First-principles data

Crystal  Symmetry  Case  Method  Result
Au2Cu3  I4/mmm  at 6 GPa  PBEsol  average DOS within approximately ±0.2 eV of the Fermi level 0.285 states/eV per atom
breithauptite (NiSb)  P63/mmc  -  LDA  average DOS within approximately ±0.2 eV of the Fermi level 0.539 states/eV per atom; ⟨vF⟩ 6.474 10⁵ m/s
Fe1 Pd1 Re1  P3m1  same cell size and shape as ReFeNi  PBEsol  average DOS within approximately ±0.2 eV of the Fermi level 0.890 states/eV per atom; ⟨vF⟩ 4.118 10⁵ m/s
Y2AuO2  I4/mmm  -  PBEsol  average DOS within approximately ±0.2 eV of the Fermi level 0.187 states/eV per atom; Voigt–Reuss–Hill shear modulus 35.01 GPa; E_Hill 93.41 GPa; C11 161.5 GPa; C12 84.33 GPa; C13 53.32 GPa